A neutral platinum antisite on the silicon site in Ti5Pt5Ge3Si2 [Imm2, orthorhombic] (30-atom supercell) was studied in vdW-DF2 (remark: doubtful: the moment doesn't fit the electron count, so bands are partly filled on this k-mesh), where its total spin magnetic moment of the cell equals 0.953 μ_B and its largest local magnetic moment (spin contribution) equals 0.175 μ_B.